Computed values

α-Ga2O3 (R-3c) with Ge at 3.12% of the Ga positions and a dopant density of 1.3 × 10²¹ /cm³, periodic array of neutral dopants, at the undoped r2SCAN lattice, no spin-orbit coupling by LAK on r2SCAN geometries (remark: not checked against measurements) → Fermi-surface band velocity as a fraction of the undoped band's, corrected for folding by the dopant superlattice 1, spectral weight retained by the unfolded band at EF 95 %, Ge-projected weight of the band at EF 5.2 %, replaced-atom character of the undoped band at the Fermi surface 1.7 %
hexagonal MoTe2 (2H, P63/mmc) with 6.25% O occupancy of the Te site (1.6×10²¹ O atoms/cm³), bulk layered crystal, periodic array of neutral dopants, at the undoped r2SCAN+rVV10 lattice, no spin-orbit coupling by r2SCAN on r2SCAN+rVV10 geometries (remark: not checked against measurements) → v_doped/v_undoped (conduction band velocity, supercell folding corrected, at the filling level for one electron per dopant) 0.66, fraction of spectral weight remaining in the unfolded conduction band at the one-electron-per-dopant filling level 74 %, contribution of oxygen orbitals to the conduction band at the hypothetical Fermi surface for one electron per dopant 1.3 %, projected weight of the undoped conduction band on the atom to be replaced, at the level one electron per dopant would reach 1.0 %
tin-doped InSb (F-43m) with a dopant concentration of 4.5×10²⁰ atoms/cm³ (3.12% of the indium replaced), periodic array of neutral dopants, at the undoped r2SCAN+rVV10 lattice, no spin-orbit coupling by TASK on r2SCAN geometries (remark: not checked against measurements) → Fermi-surface band velocity as a fraction of the undoped band's, corrected for folding by the dopant superlattice 1.07, spectral weight retained by the unfolded band at EF 92 %, Sn-projected weight of the band at EF 8.1 %, replaced-atom character of the undoped band at the Fermi surface 1.5 %
F-43m GaSb with [Mg_Ga] = 1.1×10²¹ cm⁻³ (6.25% of Ga sites), periodic array of neutral dopants, at the undoped r2SCAN+rVV10 lattice, no spin-orbit coupling by LAK on r2SCAN geometries (remark: not checked against measurements) → Fermi-surface band velocity as a fraction of the undoped band's, corrected for folding by the dopant superlattice 0.94, spectral weight retained by the unfolded band at EF 89 %, Mg-projected weight of the band at EF 0.9 %, replaced-atom character of the undoped band at the Fermi surface 1.5 %
Ge (Fd-3m) substitutionally doped with 1.4×10²¹ cm⁻³ Zn (3.12 at.%), periodic array of neutral dopants, at the undoped r2SCAN lattice, no spin-orbit coupling, conduction band edge taken at L by HSE06 on r2SCAN geometries (remark: not checked against measurements; the mass is rough, as the band is strongly mixed) → Fermi-surface band velocity as a fraction of the undoped band's, corrected for folding by the dopant superlattice 1.01
GaN (P63mc) with Sc on 6.25% of the Ga sites (2.7×10²¹ cm⁻³), periodic array of neutral dopants, at the undoped r2SCAN lattice, no spin-orbit coupling by TASK on r2SCAN geometries (remark: not checked against measurements) → v_doped/v_undoped (conduction band velocity, supercell folding corrected, at the filling level for one electron per dopant) 0.96, fraction of spectral weight remaining in the unfolded conduction band at the one-electron-per-dopant filling level 89 %, contribution of scandium orbitals to the conduction band at the hypothetical Fermi surface for one electron per dopant 4.3 %, projected weight of the undoped conduction band on the atom to be replaced, at the level one electron per dopant would reach 2.3 %
beta-Ga2O3 (C2/m) containing 1.6×10²¹ lead atoms per cubic centimeter in place of 4.17% of its gallium atoms, periodic array of neutral dopants, site beside 6 O, at the undoped r2SCAN lattice, site symmetry m, no spin-orbit coupling by TASK on r2SCAN geometries (remark: not checked against measurements; another form is close in energy, and other methods may prefer it) → v_doped/v_undoped (conduction band velocity, supercell folding corrected, at the filling level for one electron per dopant) 0.96, fraction of spectral weight remaining in the unfolded conduction band at the one-electron-per-dopant filling level 82 %, contribution of lead orbitals to the conduction band at the hypothetical Fermi surface for one electron per dopant 2.6 %, projected weight of the undoped conduction band on the atom to be replaced, at the level one electron per dopant would reach 2.1 %
Zn2SnO4 (P4122) with a 6.25% Si fraction on the Sn sublattice (7.7×10²⁰ cm⁻³), periodic array of neutral dopants, at the undoped r2SCAN lattice, no spin-orbit coupling by LAK on r2SCAN geometries (remark: not checked against measurements) → v_doped/v_undoped (conduction band velocity, supercell folding corrected, at the filling level for one electron per dopant) 0.99, fraction of spectral weight remaining in the unfolded conduction band at the one-electron-per-dopant filling level 99 %, contribution of silicon orbitals to the conduction band at the hypothetical Fermi surface for one electron per dopant 0.4 %, projected weight of the undoped conduction band on the atom to be replaced, at the level one electron per dopant would reach 1.4 %
2H-WSe2 (P63/mmc) with P on 2.08% of the Se sites (6.7×10²⁰ cm⁻³), bulk layered crystal, periodic array of neutral dopants, at the undoped r2SCAN+rVV10 lattice, no spin-orbit coupling by LAK on r2SCAN+rVV10 geometries (remark: not checked against measurements) → Fermi-surface band velocity as a fraction of the undoped band's, corrected for folding by the dopant superlattice 0.95, spectral weight retained by the unfolded band at EF 79 %, P-projected weight of the band at EF 5.5 %, replaced-atom character of the undoped band at the Fermi surface 0.5 %
Si3Ge (P-4m2) with B on 0.521% of the Si sites (1.9×10²⁰ cm⁻³), ordered alloy, periodic array of neutral dopants, site beside 4 Si, at the undoped r2SCAN lattice, site symmetry -42m, no spin-orbit coupling by LAK on r2SCAN geometries (remark: not checked against measurements; another form is close in energy, and other methods may prefer it) → Fermi-surface band velocity as a fraction of the undoped band's, corrected for folding by the dopant superlattice 1, spectral weight retained by the unfolded band at EF 95 %, B-projected weight of the band at EF 0.9 %, replaced-atom character of the undoped band at the Fermi surface 0.3 %
F-43m SiGe with [Be_Si] = 1.5×10²¹ cm⁻³ (6.25% of Si sites), ordered alloy, periodic array of neutral dopants, at the undoped r2SCAN lattice, no spin-orbit coupling by r2SCAN (remark: not checked against measurements) → Fermi-surface band velocity as a fraction of the undoped band's, corrected for folding by the dopant superlattice 0.99, spectral weight retained by the unfolded band at EF 80 %, Be-projected weight of the band at EF 3.4 %, replaced-atom character of the undoped band at the Fermi surface 2.6 %
γ-InSe (R3m) with Cl on 6.25% of the Se sites (1.1×10²¹ cm⁻³), bulk layered crystal, periodic array of neutral dopants, site beside 3 In (in its layer's upper half, along z), at the undoped r2SCAN+rVV10 lattice, no spin-orbit coupling by r2SCAN on r2SCAN+rVV10 geometries (remark: not checked against measurements; the band is ill-defined at some k-points) → Fermi-surface band velocity as a fraction of the undoped band's, corrected for folding by the dopant superlattice 0.95, spectral weight retained by the unfolded band at EF 84 %, Cl-projected weight of the band at EF 2.8 %, replaced-atom character of the undoped band at the Fermi surface 2.0 %
GaAlAs2:S (P-4m2, [S] = 6.8×10²⁰ cm⁻³, 3.12% of As sites), ordered alloy, periodic array of neutral dopants, at the undoped r2SCAN lattice, no spin-orbit coupling by r2SCAN (remark: not checked against measurements) → Fermi-surface band velocity as a fraction of the undoped band's, corrected for folding by the dopant superlattice 0.97, spectral weight retained by the unfolded band at EF 90 %, S-projected weight of the band at EF 3.6 %, replaced-atom character of the undoped band at the Fermi surface 1.1 %
4H-SiC (P63mc) with Cd on 1.56% of the C sites (7.6×10²⁰ cm⁻³), periodic array of neutral dopants, site beside 4 Si (hexagonal), at the undoped r2SCAN lattice, site symmetry 3m, no spin-orbit coupling by HSE06 on r2SCAN geometries (remark: not checked against measurements) → normalized valence-band group velocity (to the undoped band), corrected for dopant-superlattice folding, at the one-hole-per-dopant level 0.92, spectral weight remaining in the unfolded VB where the Fermi level would lie for one hole per dopant 86 %, share of the band on Cd in the valence band at the level that one hole per dopant would reach 0.3 %, valence-band character on the replaced host atom in the undoped crystal at the one-hole-per-dopant Fermi level 1.2 %
α-Ga2O3 (R-3c) with W at 3.12% of the Ga positions and a dopant density of 1.3 × 10²¹ /cm³, periodic array of neutral dopants, at the undoped r2SCAN lattice, site symmetry 3, no spin-orbit coupling by LAK on r2SCAN geometries (remark: not checked against measurements) → v_doped/v_undoped (conduction band velocity, supercell folding corrected, at the filling level for one electron per dopant) 0.99, fraction of spectral weight remaining in the unfolded conduction band at the one-electron-per-dopant filling level 98 %, contribution of tungsten orbitals to the conduction band at the hypothetical Fermi surface for one electron per dopant 0.7 %, projected weight of the undoped conduction band on the atom to be replaced, at the level one electron per dopant would reach 1.7 %
MgZnO2 (Pmc21) with Al on 3.12% of the Mg sites (6.6×10²⁰ cm⁻³), ordered alloy, periodic array of neutral dopants, at the undoped r2SCAN lattice, no spin-orbit coupling by r2SCAN (remark: not checked against measurements) → Fermi-surface band velocity as a fraction of the undoped band's, corrected for folding by the dopant superlattice 1, spectral weight retained by the unfolded band at EF 99 %, Al-projected weight of the band at EF 0.6 %, replaced-atom character of the undoped band at the Fermi surface 0.3 %
oxygen-doped GaP (F-43m) with a dopant concentration of 7.7×10²⁰ atoms/cm³ (3.12% of the phosphorus replaced), periodic array of neutral dopants, at the undoped r2SCAN lattice, no spin-orbit coupling by LAK on r2SCAN geometries (remark: not checked against measurements) → v_doped/v_undoped (conduction band velocity, supercell folding corrected, at the filling level for one electron per dopant) 0.80, fraction of spectral weight remaining in the unfolded conduction band at the one-electron-per-dopant filling level 76 %, contribution of oxygen orbitals to the conduction band at the hypothetical Fermi surface for one electron per dopant 2.8 %, projected weight of the undoped conduction band on the atom to be replaced, at the level one electron per dopant would reach 1.2 %
2H-WSe2:S (P63/mmc, [S] = 3.2×10²⁰ cm⁻³, 1% of Se sites), bulk layered crystal, periodic array of neutral dopants, at the undoped r2SCAN+rVV10 lattice, no spin-orbit coupling by LAK on r2SCAN+rVV10 geometries (remark: not checked against measurements) → v_doped/v_undoped (conduction band velocity, supercell folding corrected, at the filling level for one electron per dopant) 0.99, fraction of spectral weight remaining in the unfolded conduction band at the one-electron-per-dopant filling level 100 %, contribution of sulfur orbitals to the conduction band at the hypothetical Fermi surface for one electron per dopant 0.3 %, projected weight of the undoped conduction band on the atom to be replaced, at the level one electron per dopant would reach 0.4 %
ZnSe (F-43m) with Al on 3.12% of the Zn sites (6.9×10²⁰ cm⁻³), periodic array of neutral dopants, at the undoped r2SCAN lattice, no spin-orbit coupling by TASK on r2SCAN geometries (remark: not checked against measurements) → Fermi-surface band velocity as a fraction of the undoped band's, corrected for folding by the dopant superlattice 0.99, spectral weight retained by the unfolded band at EF 98 %, Al-projected weight of the band at EF 1.9 %, replaced-atom character of the undoped band at the Fermi surface 1.5 %
phosphorus-doped CdTe (F-43m) with a dopant concentration of 4.5×10²⁰ atoms/cm³ (3.12% of the tellurium replaced), periodic array of neutral dopants, at the undoped r2SCAN+rVV10 lattice, no spin-orbit coupling by r2SCAN (remark: not checked against measurements) → Fermi-surface band velocity as a fraction of the undoped band's, corrected for folding by the dopant superlattice 0.98, spectral weight retained by the unfolded band at EF 94 %, P-projected weight of the band at EF 4.6 %, replaced-atom character of the undoped band at the Fermi surface 2.6 %
Mg-doped Ge (Fd-3m, 6.8×10²⁰ cm⁻³, 1.56 at.% substitutional Mg), periodic array of neutral dopants, at the undoped r2SCAN lattice, no spin-orbit coupling, conduction band edge taken at L by HSE06 on r2SCAN geometries (remark: not checked against measurements; the band is ill-defined at some k-points; the mass is rough, as the band is strongly mixed) → Fermi-surface band velocity as a fraction of the undoped band's, corrected for folding by the dopant superlattice 0.90
2H-WSe2:Sb (P63/mmc, [Sb] = 6.7×10²⁰ cm⁻³, 2.08% of Se sites), bulk layered crystal, periodic array of neutral dopants, at the undoped r2SCAN+rVV10 lattice, no spin-orbit coupling by TASK on r2SCAN+rVV10 geometries (remark: not checked against measurements) → Fermi-surface band velocity as a fraction of the undoped band's, corrected for folding by the dopant superlattice 0.90, spectral weight retained by the unfolded band at EF 75 %, Sb-projected weight of the band at EF 6.5 %, replaced-atom character of the undoped band at the Fermi surface 0.5 %
InP (F-43m) with Pb on 3.12% of the In sites (6.1×10²⁰ cm⁻³), periodic array of neutral dopants, at the undoped r2SCAN+rVV10 lattice, no spin-orbit coupling by TASK on r2SCAN geometries (remark: not checked against measurements) → v_doped/v_undoped (conduction band velocity, supercell folding corrected, at the filling level for one electron per dopant) 0.97, fraction of spectral weight remaining in the unfolded conduction band at the one-electron-per-dopant filling level 88 %, contribution of lead orbitals to the conduction band at the hypothetical Fermi surface for one electron per dopant 0.7 %, projected weight of the undoped conduction band on the atom to be replaced, at the level one electron per dopant would reach 1.7 %
cubic BN (F-43m) with Ge on 3.12% of the N sites (2.7×10²¹ cm⁻³), periodic array of neutral dopants, at the undoped r2SCAN lattice, site symmetry 3m, no spin-orbit coupling by r2SCAN (remark: not checked against measurements; another form is close in energy, and other methods may prefer it) → normalized valence-band group velocity (to the undoped band), corrected for dopant-superlattice folding, at the one-hole-per-dopant level 0.84, spectral weight remaining in the unfolded VB where the Fermi level would lie for one hole per dopant 68 %, share of the band on Ge in the valence band at the level that one hole per dopant would reach 1.7 %, valence-band character on the replaced host atom in the undoped crystal at the one-hole-per-dopant Fermi level 2.6 %